Computed values

When neutral Ca_Bi in monoclinic CaRuBi2O8 (P2/m, No. 10) (pure-element reservoirs, 24-atom supercell) is calculated with LDA (remark: doubtful: it includes the strain energy of another functional's geometry), the energy of formation is -2.93 eV.